a free-standing (011) film of 8 cation layers cut from polar orthorhombic (Pca21) ZrO2, polar axis c, with 1 × (F⁻ added on the positive face and O replaced by F on the negative face) per 38 Å² cell
functional: r2SCAN+rVV10
remark: not checked against measurements
percent change in the distance between cation planes 7 and 8 with respect to the bulk (counting from the positively polarized surface): -9.7 %